DFT results

formula	space group	system	method	remark	result
tetragonal ZrO2	-	substitutional silicon impurity at the zirconium site	r2SCAN	-	unpaired electrons (charge -2) 0.0
C	Fd-3m	Ag on C's site, charge +1, spin 1, about C3v symmetry	HSE06	-	net spin on all the Ag atoms 0.30 electrons; net spin on all the C atoms 1.70 electrons
reaction of the F⁻ anion with the silicon nitride model compound SiF3-N(SiH3)2 to break the Si–N bond under aqueous conditions	-	associative pathway, 6 additional explicit waters, etchant concentration 1 mol/L	ωB97M-V/C-PCM//B3LYP-D4	this method missed its lab check; the change with temperature is unreliable; ωB97M-V's Si-N barriers are far below those from measured etch rates	log10 of the Eyring rate per bond in s⁻¹ (80 °C, 1 mol/L of etchant) 6.0
baddeleyite-type HfO2	-	substitutional aluminum impurity at the hafnium site neighboring a substitutional sulfur impurity at the oxygen site, charge 0, spin 1/2, on the O site with 3 Hf at a mean 2.08 Å, about C1 symmetry, nucleus: O with 1 Al at 2.09 Å, 2 Hf at 2.10 to 2.11 Å and 1 S at 2.28 Å, 2.28 Å from the atom with the most spin	r2SCAN on HSE06 geometries	this charge is never the stable one; in a test radical the isotropic part was over 25% off the all-electron value	isotropic ¹⁷O hyperfine coupling a -87.2 MHz; axial ¹⁷O hyperfine coupling b (A∥ = a + 2b) -54.3 MHz